Computed values

[r²SCAN+rVV10] Re on Mo's site beside O on S's site in free-standing monolayer 2H-MoS2 (remark: not checked against measurements): formation energy when neutral (from hcp Re, O2 gas, bcc Mo and α-S) = 0.71 eV
[r²SCAN+rVV10] Au adatom on a freestanding h-BN monolayer (remark: not checked against measurements): formation energy of the neutral defect relative to bulk fcc Au = 3.27 eV
[r²SCAN+rVV10] Pd on Se's site in free-standing monolayer 2H-WSe2 (remark: a lower bound, as the guest's own compounds aren't counted; not checked against measurements): formation energy of the neutral defect under W-rich conditions, with μ_Pd referenced to fcc Pd = 1.85 eV, formation energy of the neutral defect under Se-rich conditions, with μ_Pd referenced to fcc Pd = 2.66 eV
[DFT-HSE06] silicon atom replacing tin in a free-standing 1T-SnS2 monolayer (remark: not checked against measurements): formation energy when neutral (from diamond-structure Si and α-Sn) = -0.08 eV
[DFT-HSE06] iridium atom replacing platinum in a free-standing 1T-PtS2 monolayer (remark: a hybrid suits the metal reservoir poorly; a lower bound, as the guest's own compounds aren't counted; not checked against measurements): formation energy of the neutral defect under Pt-rich conditions, with μ_Ir referenced to fcc Ir = 0.74 eV, formation energy of the neutral defect under S-rich conditions, with μ_Ir referenced to fcc Ir = -0.70 eV
[DFT-HSE06] Ge on Ga's site in free-standing monolayer GaS (remark: a lower bound, as the guest's own compounds aren't counted; not checked against measurements): E_form of the neutral defect, Ga-rich, Ge reference: diamond-structure bulk = 2.26 eV, E_form of the neutral defect, S-rich, Ge reference: diamond-structure bulk = 0.71 eV
[rev-vdW-DF2] an adatom of W on free-standing monolayer 2H-MoTe2 (remark: the same atoms are lower as another defect; not checked against measurements): neutral defect formation energy referenced to bcc W = 6.97 eV
[rev-vdW-DF2] Pb-for-S substitution in a freestanding 2H-phase WS2 monolayer (remark: not checked against measurements): formation energy when neutral (from fcc Pb and α-S) = 3.21 eV
[r²SCAN+rVV10] Ni on Se's site in free-standing monolayer 2H-MoSe2 (remark: not checked against measurements): formation energy when neutral (from fcc Ni and solid Se) = 3.46 eV
[r²SCAN+rVV10] C on S's site in free-standing monolayer PdS2 (pentagonal) (remark: a lower bound, as the guest's own compounds aren't counted; not checked against measurements): charge-neutral formation energy, S-rich limit, C from graphite = 2.60 eV, charge-neutral formation energy, Pd-rich limit, C from graphite = 2.28 eV
[DFT-HSE06] free-standing single layer of 1T-HfSe2 with one adsorbed selenium atom (remark: depends on the cell's size; not checked against measurements): ΔEf (q = 0, solid Se reference) = 0.91 eV, zero-charge formation energy in Hf-rich growth conditions = 3.24 eV, zero-charge formation energy in Se-rich growth conditions = 0.91 eV
[r²SCAN+rVV10] Zr-for-W substitution in a freestanding 2H-phase WTe2 monolayer (remark: not checked against measurements): formation energy for charge state q = 0, with μ_Zr from hexagonal close-packed Zr and μ_W from body-centered cubic W = -1.76 eV
[DFT-HSE06] free-standing single layer of 1T-PtSe2 with one adsorbed palladium atom (remark: a hybrid suits the metal reservoir poorly; not checked against measurements): formation energy of the neutral defect relative to bulk fcc Pd = 1.22 eV
[r²SCAN+rVV10] S_Ti in free-standing monolayer TiS3 (remark: not checked against measurements): formation energy when neutral (from α-S and hcp Ti) = 6.49 eV, zero-charge formation energy in Ti-rich growth conditions = 7.98 eV, zero-charge formation energy in S-rich growth conditions = 2.02 eV
[DFT-HSE06] N on Se's site in free-standing monolayer GaSe (remark: not checked against measurements): defect formation energy in the neutral charge state, with chemical potentials set by N2 gas and solid Se = 2.63 eV
[DFT-HSE06] F_Se in free-standing monolayer penta-PdSe2 (remark: a hybrid suits the metal reservoir poorly; not checked against measurements): defect formation energy in the neutral charge state, with chemical potentials set by F2 gas and solid Se = -0.46 eV